DFT results

LC-ωPBE-D3(BJ)/SMD//B3LYP-D4 predicts that the Si-N cleavage reaction in silicon nitride wet etching by aqueous OH⁻ (model cluster Si(NH2)2(OH)-NHSiH3) (explicit solvation by 4 further H2O, 1 mol dm⁻³ etchant, by an associative mechanism) (remark: this method missed its lab check; in ωB97M-V/SMD it lies below a neighboring minimum, so is no barrier from that side) has a Gibbs energy of the third transition state relative to the separated reactants (H transfer, 25 °C) of 43.3 kJ/mol, a Gibbs energy of the fourth transition state relative to the separated reactants (H transfer, 25 °C) of 39.6 kJ/mol and a Gibbs energy of the fifth transition state relative to the separated reactants (H transfer, 25 °C) of 24.8 kJ/mol.